Compound & System & Theory & Cl-Ta-N bond angle (min.) [degrees] & Largest ∠Cl–Ta–N [degrees] & Cl-Ta-O bond angle (min.) [degrees] & Largest ∠Cl–Ta–O [degrees] & Angle subtended at Ta by N and O [degrees] \\
\hline
gaseous TaCl4(dmae)⁺ & doublet, cation of: tetrachloro(2-dimethylaminoethoxo)tantalum & ωB97X-D3(BJ) & 83 & 173 & 99 & 151 & 74 \\